Computed values

At the HSE06 with spin–orbit coupling level, free carriers (electrons) in AgBiCaF6 (P42nm) (remark: The electrons are so heavy that they may hop rather than move in bands, which the calculation assumes) shows a 300 K Seebeck coefficient when doped to 1e+18 carriers per cubic centimeter of -751 uV/K, a 300 K Seebeck coefficient when doped to 1e+19 carriers per cubic centimeter of -553 uV/K, a 300 K Seebeck coefficient when doped to 1e+20 carriers per cubic centimeter of -355 uV/K and a 300 K Seebeck coefficient when doped to 1e+21 carriers per cubic centimeter of -163 uV/K.

According to r²SCAN with spin–orbit coupling, free carriers (electrons) in B6CLi (Amm2) has a 300 K Seebeck coefficient when doped to 1e+18 carriers per cubic centimeter of -355 uV/K, a 300 K Seebeck coefficient when doped to 1e+19 carriers per cubic centimeter of -170 uV/K and a 300 K Seebeck coefficient when doped to 1e+20 carriers per cubic centimeter of -48 uV/K.

At the r²SCAN with spin–orbit coupling level, electrons in NdCdGa (P-62m) (remark: The undoped crystal's own electrons and holes change the coefficient by 10 μV/K or more up to 10²¹ per cm³ at 300 K, up to 10²¹ at 600 K and up to 10²¹ at 900 K, and the second set's often at heavier doping and lower temperature too. Those values hang on the overlap, and on giving electrons and holes the same relaxation time. r2SCAN can close a real gap. In the DFT code and without spin-orbit coupling, HSE06 gives these bands no gap) shows a 300 K Seebeck coefficient when doped to 1e+18 carriers per cubic centimeter of -22 uV/K, a 300 K Seebeck coefficient when doped to 1e+19 carriers per cubic centimeter of -22 uV/K, a 300 K Seebeck coefficient when doped to 1e+20 carriers per cubic centimeter of -20 uV/K and a 300 K Seebeck coefficient when doped to 1e+21 carriers per cubic centimeter of -18 uV/K.

At the r²SCAN with spin–orbit coupling level, free carriers (electrons) in GaNbO4 (Pnc2) shows a 300 K Seebeck coefficient when doped to 1e+18 carriers per cubic centimeter of -764 uV/K, a 300 K Seebeck coefficient when doped to 1e+19 carriers per cubic centimeter of -566 uV/K, a 300 K Seebeck coefficient when doped to 1e+20 carriers per cubic centimeter of -370 uV/K and a 300 K Seebeck coefficient when doped to 1e+21 carriers per cubic centimeter of -189 uV/K.

At the r²SCAN with spin–orbit coupling level, holes in GeAsP (P21) (remark: The undoped crystal's own electrons and holes change the coefficient by 10 μV/K or more up to 10¹⁸ per cm³ at 900 K, and the second set's often at heavier doping and lower temperature too. Those values hang on the gap, and on giving electrons and holes the same relaxation time. r2SCAN usually makes a gap too narrow. HSE06 gives these bands a gap of 1.42 eV) shows a 300 K Seebeck coefficient when doped to 1e+18 carriers per cubic centimeter of 527 uV/K, a 300 K Seebeck coefficient when doped to 1e+19 carriers per cubic centimeter of 335 uV/K, a 300 K Seebeck coefficient when doped to 1e+20 carriers per cubic centimeter of 171 uV/K and a 300 K Seebeck coefficient when doped to 1e+21 carriers per cubic centimeter of 54 uV/K.

According to r²SCAN with spin–orbit coupling, holes in Ba2MgBiSb (Cmc21) (remark: The undoped crystal's own electrons and holes change the coefficient by 10 μV/K or more up to 10¹⁸ per cm³ at 900 K, and the second set's often at heavier doping and lower temperature too. Those values hang on the gap, and on giving electrons and holes the same relaxation time. r2SCAN usually makes a gap too narrow. HSE06 gives these bands a gap of 0.82 eV) has a 300 K Seebeck coefficient when doped to 1e+18 carriers per cubic centimeter of 416 uV/K, a 300 K Seebeck coefficient when doped to 1e+19 carriers per cubic centimeter of 233 uV/K, a 300 K Seebeck coefficient when doped to 1e+20 carriers per cubic centimeter of 97 uV/K and a 300 K Seebeck coefficient when doped to 1e+21 carriers per cubic centimeter of 21 uV/K.

According to HSE06 with spin–orbit coupling, free carriers (electrons) in AgF6P (Fm-3m) has a 300 K Seebeck coefficient when doped to 1e+18 carriers per cubic centimeter of -435 uV/K, a 300 K Seebeck coefficient when doped to 1e+19 carriers per cubic centimeter of -242 uV/K and a 300 K Seebeck coefficient when doped to 1e+20 carriers per cubic centimeter of -85 uV/K.

At the HSE06 with spin–orbit coupling level, hole transport in AlGeLa (I41md) shows a 300 K Seebeck coefficient when doped to 1e+18 carriers per cubic centimeter of -9 uV/K, a 300 K Seebeck coefficient when doped to 1e+19 carriers per cubic centimeter of -5 uV/K, a 300 K Seebeck coefficient when doped to 1e+20 carriers per cubic centimeter of 28 uV/K and a 300 K Seebeck coefficient when doped to 1e+21 carriers per cubic centimeter of 39 uV/K.